DFT results

Calculations on MgAl2SiN4 in Pmn2_1 with r²SCAN+U, scaled to measurement yield a photoluminescence (PL) emission energy of divalent manganese from r2SCAN with a Hubbard U correction of 2.08 eV. With r2SCAN, we obtain for Ag2Zn3 in C2/m a bulk modulus K of 104 GPa. With r²SCAN, against HSE06's band edges, we obtain for interstitial H in Al2SnO4 in Ama2 a donor energy level below the bottom of the conduction band of 1.79 eV, an ionisation energy of the defect's deepest level with respect to the closer band edge of 1.79 eV, an acceptor charge transition level referenced to the VBM of 2.90 eV and a defect formation energy of interstitial hydrogen in the +1 charge state for EF at the top of the valence band of -0.95 eV. With r²SCAN+rVV10, we obtain for the (001) surface of Hg(C5H3N6)2·2H2O in P21/c an ionization potential of 6.40 eV. With r2SCAN, we obtain for PbCd2Cl6 in P-31m a formation energy per atom of -1.37 eV atom⁻¹. Calculations on ZrMoSi in Pnma with RPBE yield a DFT-RPBE adsorption energy E_ads of H of -0.934 eV. Calculations on TiW7 in P4/mmm with r²SCAN+rVV10 yield an average volume per atom of 15.7 Å³/atom. Calculations on AcGaN in R-3m with r2SCAN (remark: another defect is cheaper) yield a formation energy E_f of the most favorable swap defect between two different elements of 5.78 eV. With r²SCAN+U, we obtain for ZnMnFe4O8 in F-43m an average volume per atom of 10.9 Å³/atom. With r²SCAN+rVV10, we obtain for Sr3Sc2O6 in R-3c a formation energy per atom of -3.44 eV atom⁻¹. With r2SCAN, we obtain for the (10-1) Cs12Hg11ZnSb12Se36 surface in Cm a surface energy γ of 0.22 J m-2. Calculations on TaRh4Zn3 in P4/mmm with r2SCAN yield a shear modulus of 91 GPa and a Young modulus of 240 GPa.